Computed values

[r²SCAN+rVV10] In2IBr [Amm2]: calculated density = 5.35 g/cm^3, energy relative to competing phases = 13 meV per atom, E_coh = 2.66 eV atom⁻¹
[DFT-r2SCAN] Ta3Ti17NaC14O10 [P-3m1]: calculated density = 5.62 g/cm^3, energy relative to competing phases = 59 meV per atom, E_coh = 7.06 eV atom⁻¹, electronic DOS g(EF) = 0.26 per eV per atom
[DFT-r2SCAN] Ca5O4Te [P21/m]: calculated density = 3.49 g/cm^3, energy relative to competing phases = 175 meV per atom, E_coh = 5.19 eV atom⁻¹
[DFT-r2SCAN] AgCsPH [Pnma]: calculated density = 4.13 g/cm^3, energy relative to competing phases = 36 meV per atom, E_coh = 2.63 eV atom⁻¹
[r²SCAN+rVV10] Rh2Bi [Pnma]: calculated density = 13.47 g/cm^3, energy relative to competing phases = 149 meV per atom, E_coh = 4.68 eV atom⁻¹, electronic DOS g(EF) = 0.72 per eV per atom
[DFT-r2SCAN] Zn9CuNi12CsSb2 [P4/mmm]: calculated density = 8.04 g/cm^3, E_coh = 3.38 eV atom⁻¹, electronic DOS g(EF) = 0.316 per eV per atom
[r²SCAN+rVV10] TaSeO3F3 [R-3]: calculated density = 5.36 g/cm^3, energy relative to competing phases = 46 meV per atom, E_coh = 5.14 eV atom⁻¹
[r²SCAN+U] TaScMn2O6 [R3]: calculated density = 6.17 g/cm^3, energy relative to competing phases = 8 meV per atom
[DFT-r2SCAN] Ag15Hg(AsO4)(SO4)3Te4 [R3]: calculated density = 6.81 g/cm^3, energy relative to competing phases = 25 meV per atom, E_coh = 3.46 eV atom⁻¹
[DFT-r2SCAN] Pd6Te [R-3m]: calculated density = 11.43 g/cm^3, energy relative to competing phases = 43 meV per atom, E_coh = 3.97 eV atom⁻¹, electronic DOS g(EF) = 0.67 per eV per atom
[DFT-r2SCAN] niobium arsenide [P4/nmm]: calculated density = 7.97 g/cm^3, E_coh = 5.27 eV atom⁻¹, electronic DOS g(EF) = 0.403 per eV per atom; vs experimental value: NbAs (tetragonal, I41md): density 7.93 g/cm³
[DFT-PBEsol] Ti14W4B4C17 [R-3m]: calculated density = 7.28 g/cm^3, energy relative to competing phases = 91 meV per atom, electronic DOS g(EF) = 0.15 per eV per atom